Calculated properties

| Compound | Symmetry | Case | Method | Result |
|---|---|---|---|---|
| VPtSi (vanadium platinum silicide) | F4̄3m, cubic | 16 GPa | r²SCAN | density of states within about 0.2 eV of the Fermi level 0.568 states/eV per atom; mean Fermi velocity 1.980 10⁵ m/s; spin polarisation near the Fermi level 100 %; largest spin moment on one atom 1.076 μB |
| GeSi₂N₄ | Pm, monoclinic | +2.25% shear, axes [001] and [010] | PET-MAD-S 1.6 (machine-learned potential) | energy relative to the unstrained cell 1.639 meV/atom; shear stress 2.119 GPa |